HSE06 + spin-orbit coupling predicts that the GaSb₀.₆₈₇₅As₀.₃₁₂₅/Al₀.₈₇₅Ga₀.₁₂₅As₀.₄₃₇₅Sb₀.₅₆₂₅ interface, coherently strained to (001)-oriented InP has a conduction-band offset (second layer minus the first layer) of 0.318 eV, a valence-band offset (first layer minus the second layer) of 0.511 eV, a calculated energy gap of the first layer of 0.652 eV and a calculated energy gap of the second layer of 1.48 eV. HSE06 + spin-orbit coupling predicts that the Cd₀.₆₈₇₅Zn₀.₃₁₂₅Se/Cd₀.₃₁₂₅Mg₀.₆₈₇₅S₀.₃₁₂₅Se₀.₆₈₇₅ interface, coherently strained to (001)-oriented Zn₀.₂₅Cd₀.₇₅Se has a conduction-band offset (second layer minus the first layer) of 0.634 eV, a valence-band offset (first layer minus the second layer) of 0.612 eV, a calculated energy gap of the first layer of 1.56 eV and a calculated energy gap of the second layer of 2.80 eV. HSE06 + spin-orbit coupling gives GaAs/In0.375Al0.625P on GaAs(110) a conduction-band offset (second layer minus the first layer) of 0.0917 eV, a valence-band offset (first layer minus the second layer) of 0.796 eV, a calculated energy gap of the first layer of 1.30 eV and a calculated energy gap of the second layer of 2.19 eV. a dielectric-dependent hybrid + spin-orbit coupling gives the β-AlGa₀.₇₅In₀.₂₅O₃/β-Al₁.₅In₀.₂₅Ga₀.₂₅O₃ interface, coherently strained to (001)-oriented β-Al₁.₂₅Ga₀.₇₅O₃ a conduction-band offset (second layer minus the first layer) of 0.398 eV, a calculated energy gap of the first layer of 5.86 eV and a calculated energy gap of the second layer of 6.40 eV. HSE06 + spin-orbit coupling predicts that GaP/GaAs0.1875P0.8125 on GaP(001) has a conduction-band offset (second layer minus the first layer) of -0.0111 eV, a valence-band offset (first layer minus the second layer) of -0.165 eV, a calculated energy gap of the first layer of 2.22 eV and a calculated energy gap of the second layer of 2.04 eV. HSE06 + spin-orbit coupling predicts that the InP/In₀.₅₆₂₅Al₀.₁₂₅Ga₀.₃₁₂₅As interface, coherently strained to (001)-oriented InP has a conduction-band offset (second layer minus the first layer) of -0.234 eV, a valence-band offset (first layer minus the second layer) of -0.380 eV, a calculated energy gap of the first layer of 1.38 eV and a calculated energy gap of the second layer of 0.771 eV. HSE06 + spin-orbit coupling gives the Ga₀.₇₅Al₀.₂₅N/In₀.₂₅Al₀.₁₂₅Ga₀.₆₂₅N interface, coherently strained to (101̄0)-oriented ZnO a conduction-band offset (second layer minus the first layer) of -0.670 eV, a calculated energy gap of the first layer of 3.43 eV and a calculated energy gap of the second layer of 2.53 eV. HSE06 + spin-orbit coupling gives In0.3125Al0.625Ga0.0625As0.25P0.75/In0.125Al0.1875Ga0.6875As on GaAs(001) a conduction-band offset (second layer minus the first layer) of -0.0586 eV, a valence-band offset (first layer minus the second layer) of -0.633 eV, a calculated energy gap of the first layer of 2.08 eV and a calculated energy gap of the second layer of 1.38 eV. HSE06 + spin-orbit coupling predicts that the GaSb/In₀.₃₇₅Al₀.₆₂₅As₀.₆₈₇₅Sb₀.₃₁₂₅ interface, coherently strained to (001)-oriented In₀.₃₇₅Al₀.₆₂₅As₀.₆₈₇₅Sb₀.₃₁₂₅ has a conduction-band offset (second layer minus the first layer) of -0.140 eV, a valence-band offset (first layer minus the second layer) of 0.754 eV, a calculated energy gap of the first layer of 0.695 eV and a calculated energy gap of the second layer of 1.31 eV. HSE06 + spin-orbit coupling predicts that the In₀.₅₆₂₅Al₀.₄₃₇₅As₀.₅P₀.₅/AlP₀.₃₁₂₅As₀.₆₈₇₅ interface, coherently strained to (001)-oriented GaAs has a conduction-band offset (second layer minus the first layer) of -0.253 eV, a valence-band offset (first layer minus the second layer) of 0.310 eV, a calculated energy gap of the first layer of 1.87 eV and a calculated energy gap of the second layer of 1.93 eV. HSE06 + spin-orbit coupling gives the Al₀.₅₆₂₅Ga₀.₄₃₇₅As₀.₁₈₇₅Sb₀.₈₁₂₅/In₀.₂₅Al₀.₇₅As₀.₅₆₂₅Sb₀.₄₃₇₅ interface, coherently strained to (001)-oriented GaSb a conduction-band offset (second layer minus the first layer) of -0.155 eV, a valence-band offset (first layer minus the second layer) of 0.256 eV, a calculated energy gap of the first layer of 1.22 eV and a calculated energy gap of the second layer of 1.32 eV. HSE06 + spin-orbit coupling gives the GaSb/GaSb₀.₄₃₇₅As₀.₅₆₂₅ interface, coherently strained to (001)-oriented GaAs₀.₃₅₇Sb₀.₆₄₃ a conduction-band offset (second layer minus the first layer) of -0.514 eV, a valence-band offset (first layer minus the second layer) of 0.374 eV, a calculated energy gap of the first layer of 0.703 eV and a calculated energy gap of the second layer of 0.563 eV. HSE06 + spin-orbit coupling gives AlP/GaP on GaAs0.5P0.5(110) a conduction-band offset (second layer minus the first layer) of 0.543 eV, a valence-band offset (first layer minus the second layer) of -0.607 eV, a calculated energy gap of the first layer of 2.17 eV and a calculated energy gap of the second layer of 2.10 eV. As measured, the interface of AlP with GaP (zincblende) has a valence band offset of 0.55 eV (GaP's edge is the higher). HSE06 + spin-orbit coupling predicts that Al0.1875Ga0.8125N/Al0.75Ga0.25N on GaN(0001) has a conduction-band offset (second layer minus the first layer) of 0.694 eV, a calculated energy gap of the first layer of 3.57 eV and a calculated energy gap of the second layer of 4.54 eV. HSE06 + spin-orbit coupling predicts that the Cd₀.₆₂₅Zn₀.₃₇₅Se/Hg₀.₂₅Zn₀.₂₅Mg₀.₅Se interface, coherently strained to (001)-oriented InP has a conduction-band offset (second layer minus the first layer) of 0.170 eV, a valence-band offset (first layer minus the second layer) of 0.187 eV, a calculated energy gap of the first layer of 1.62 eV and a calculated energy gap of the second layer of 1.98 eV. a dielectric-dependent hybrid + spin-orbit coupling gives the β-Ga₂O₃/β-Al₁.₂₅In₀.₂₅Ga₀.₅O₃ interface, coherently strained to (2̄01)-oriented β-Ga₂O₃ a conduction-band offset (second layer minus the first layer) of 0.778 eV, a calculated energy gap of the first layer of 5.05 eV and a calculated energy gap of the second layer of 5.96 eV. HSE06 + spin-orbit coupling predicts that the Al₀.₁₈₇₅Ga₀.₈₁₂₅As₀.₇₅P₀.₂₅/In₀.₃₇₅Al₀.₂₅Ga₀.₃₇₅As interface, coherently strained to (001)-oriented GaAs has a conduction-band offset (second layer minus the first layer) of -0.346 eV, a valence-band offset (first layer minus the second layer) of -0.183 eV, a calculated energy gap of the first layer of 1.73 eV and a calculated energy gap of the second layer of 1.20 eV. HSE06 + spin-orbit coupling predicts that the In₀.₄₃₇₅Al₀.₄₃₇₅Ga₀.₁₂₅As₀.₃₇₅P₀.₆₂₅/In₀.₅₆₂₅Al₀.₂₅Ga₀.₁₈₇₅As₀.₉₃₇₅P₀.₀₆₂₅ interface, coherently strained to (110)-oriented InP has a conduction-band offset (second layer minus the first layer) of -0.289 eV, a valence-band offset (first layer minus the second layer) of -0.191 eV, a calculated energy gap of the first layer of 1.51 eV and a calculated energy gap of the second layer of 1.03 eV. a dielectric-dependent hybrid + spin-orbit coupling gives the SrHfO₃/KNb₀.₇₅Ta₀.₂₅O₃ interface, coherently strained to (001)-oriented PbHfO₃ (remark: this method failed a lab check: barrier for electrons) a conduction-band offset (second layer minus the first layer) of -2.89 eV. HSE06 + spin-orbit coupling gives Al0.875Ga0.125As0.25P0.6875Sb0.0625/AlP0.9375Sb0.0625 on AlAs0.4375P0.5625(001) a conduction-band offset (second layer minus the first layer) of -0.176 eV, a valence-band offset (first layer minus the second layer) of 0.111 eV, a calculated energy gap of the first layer of 1.89 eV and a calculated energy gap of the second layer of 1.83 eV. HSE06 + spin-orbit coupling predicts that the In₀.₆₂₅Al₀.₁₂₅Ga₀.₂₅Sb/InSb interface, coherently strained to (001)-oriented InSb has a conduction-band offset (second layer minus the first layer) of -0.0240 eV, a valence-band offset (first layer minus the second layer) of 0.0488 eV, a calculated energy gap of the first layer of 0.0523 eV and a calculated energy gap of the second layer of 0.0771 eV. HSE06 + spin-orbit coupling gives the Ga₀.₆₂₅Al₀.₃₇₅Sb/InSb₀.₀₆₂₅As₀.₉₃₇₅ interface, coherently strained to (001)-oriented In₀.₉₃₇₅Al₀.₀₆₂₅As a conduction-band offset (second layer minus the first layer) of -1.22 eV, a valence-band offset (first layer minus the second layer) of 0.380 eV, a calculated energy gap of the first layer of 1.05 eV and a calculated energy gap of the second layer of 0.215 eV. HSE06 + spin-orbit coupling predicts that the Al₀.₈₇₅In₀.₁₂₅N/Ga₀.₁₂₅Al₀.₈₇₅N interface, coherently strained to (101̄0)-oriented AlN has a conduction-band offset (second layer minus the first layer) of 0.579 eV, a calculated energy gap of the first layer of 4.61 eV and a calculated energy gap of the second layer of 5.30 eV. HSE06 + spin-orbit coupling predicts that Zn0.375Cd0.625Se/Hg0.125Cd0.6875Mg0.1875S0.25Se0.625Te0.125 on InP(001) has a conduction-band offset (second layer minus the first layer) of -0.166 eV, a valence-band offset (first layer minus the second layer) of -0.0942 eV, a calculated energy gap of the first layer of 1.62 eV and a calculated energy gap of the second layer of 1.36 eV. HSE06 + spin-orbit coupling predicts that the GaSb/Ga₀.₀₆₂₅Al₀.₉₃₇₅Sb interface, coherently strained to (001)-oriented GaSb has a conduction-band offset (second layer minus the first layer) of 0.414 eV, a valence-band offset (first layer minus the second layer) of 0.420 eV, a calculated energy gap of the first layer of 0.589 eV and a calculated energy gap of the second layer of 1.42 eV. a dielectric-dependent hybrid + spin-orbit coupling predicts that the Sr₀.₅Ba₀.₅TiO₃/SrTi₀.₇₅Zr₀.₂₅O₃ interface, coherently strained to (001)-oriented NdGaO₃ (remark: this method failed a lab check: barrier for electrons) has a conduction-band offset (second layer minus the first layer) of 0.0982 eV. a dielectric-dependent hybrid + spin-orbit coupling gives LaInO3/La0.5Bi0.5ScO3 on LaInO3(001) (remark: this method failed a lab check: barrier for electrons) a conduction-band offset (second layer minus the first layer) of -0.446 eV. a dielectric-dependent hybrid + spin-orbit coupling predicts that K0.5Na0.5Ta0.5Nb0.5O3/Y0.5Bi0.5ScO3 on SrTiO3(001) (remark: this method failed a lab check: barrier for electrons) has a conduction-band offset (second layer minus the first layer) of 1.72 eV. HSE06 + spin-orbit coupling predicts that the ZnTe/Mg₀.₅₆₂₅Zn₀.₄₃₇₅Te interface, coherently strained to (001)-oriented ZnTe has a conduction-band offset (second layer minus the first layer) of 0.127 eV, a valence-band offset (first layer minus the second layer) of 0.365 eV, a calculated energy gap of the first layer of 1.99 eV and a calculated energy gap of the second layer of 2.48 eV. HSE06 + spin-orbit coupling gives the Ga₀.₆₂₅In₀.₃₇₅As/In₀.₂₅Al₀.₅₆₂₅Ga₀.₁₈₇₅As interface, coherently strained to (001)-oriented In₀.₃₇₅Al₀.₆₂₅As a conduction-band offset (second layer minus the first layer) of 0.618 eV, a valence-band offset (first layer minus the second layer) of 0.277 eV, a calculated energy gap of the first layer of 0.726 eV and a calculated energy gap of the second layer of 1.62 eV. HSE06 + spin-orbit coupling gives the Al₀.₆₈₇₅In₀.₃₁₂₅P/AlP interface, coherently strained to (001)-oriented AlP a conduction-band offset (second layer minus the first layer) of -0.116 eV, a valence-band offset (first layer minus the second layer) of 0.335 eV, a calculated energy gap of the first layer of 2.03 eV and a calculated energy gap of the second layer of 2.25 eV. HSE06 + spin-orbit coupling gives the GaAs/In₀.₁₈₇₅Al₀.₂₅Ga₀.₅₆₂₅P interface, coherently strained to (001)-oriented GaAs a conduction-band offset (second layer minus the first layer) of 0.128 eV, a valence-band offset (first layer minus the second layer) of 0.505 eV, a calculated energy gap of the first layer of 1.30 eV and a calculated energy gap of the second layer of 1.94 eV.